Simulation summary

Compound & Symmetry & Theory & Incompressibility [GPa] \\
\hline
Au3 Ba1 Li2 & Cmcm & DFT (PBEsol) & 40 \\
N20 Nb15 V1 & Cm & DFT-LDA & 305 \\